Simulation summary

r2SCAN+rVV10 run on F-covered AlN(0001) (3 F per 4 topmost Al), Zn atom (bonded to 2 C, and to F and 2 Al of the surface) of intact adsorbed ZnEt2, coverage 1.00 × 10¹⁴ cm⁻² (remark: the slab has an unscreened polarization field; at best metastable, as a reacted form is lower; a bond of the surface opens) finished: shortest Zn–C bond length = 1.96 Å, longest Zn–C bond = 1.98 Å, Zn(adsorbate)-F(surface) bond distance = 2.08 Å, Zn(adsorbate)-Al(surface) bond distance = 2.65 Å, height above the topmost non-hydrogen atom of the adsorbate-free surface = 0.3 Å